Computed values

Q: What does r2SCAN give for a disordered solid solution of Ta₂.₂₅Nb₀.₇₅B₂ in P4/mbm?
A: The volume is 12.6 Å³/atom.